Calculated properties

| crystal | space group | case | functional | result |
|---|---|---|---|---|
| intermetallic CoCu₂Al₂(110) slab | I4mm, No. 107 | slab thickness = 6.3 Å | DFT-PBEsol | surface energy γ 1.56 J m-2 |
| intermetallic SrIrIn₂(001) slab | Cmcm, No. 63 | slab thickness = 8.0 Å | DFT-PBEsol | calculated band gap E_g 0.00 eV |
| intermetallic Ti₂TaNb₈ | - | (001) film, around 12 Å in thickness, indices relative to the ordered structure's axes | BEEF-vdW | work function Φ 3.88 eV |
| In₂BiSbO₈ | Immm, No. 71 | - | RPA@r2SCAN | formation enthalpy -1.50 eV per atom |